Crystal	Symmetry	System	Theory	Remark	Result
Zn2Cd4SeTe5	P3m1	-	PBEsol	-	E_form -0.40 eV/atom
Li3 S3 Sc2 Te3 Y1	P31m	+1.6% biaxial strain in (10-10), no Poisson relaxation	PET-OMAD-S (machine-learned potential)	without LO-TO splitting	highest-frequency Γ mode without LO–TO splitting 350 cm⁻¹